Computed values

1. monoclinic zirconium(IV) oxide (space group P21/c), (001) surface plane, 8.0 Å thick: MACE-MPA-0 (machine-learned potential) E_surf 1.0 J m-2 [measured: ZrO2 (monoclinic, P21/c): mean surface energy = 2.9 J/m² (surface enthalpy, hydrated surface, averaged over facets, calorimetry on nanoparticles)]